Computed values

GFN1-xTB (tight binding) gives GaAl5P6 (P3m1) an average volume per atom of 21.6 Å^3/atom.
PBE predicts that Li3Al3N2F6 (P-4m2, #115) (at 8 GPa) has a length of lattice vector a of 3.870 Å, a c-axis lattice parameter of 8.174 Å, a mass density of 3.307 g/cm³, a nearest-neighbor distance averaged over all atoms of 1.885 Å and a mean Li-site bond distance (CN = 4) of 1.948 Å.